First-principles data

| formula | symmetry | theory | remark | E_f [eV/atom] |
|---|---|---|---|---|
| TaPbS2 | P6_3/mmc | PET-OMAD-S (machine-learned potential) | - | -0.95 |
| CsNaMgSe2 | P-4m2 | DFT (PBEsol) | - | -0.80 |
| TaW4Ti3 | Cmmm | PET-MAD-S 1.6 (machine-learned potential) | - | -0.03 |
| cubic perovskite strontium manganite | - | DFT (PBEsol) | not the ground state | -2.35 |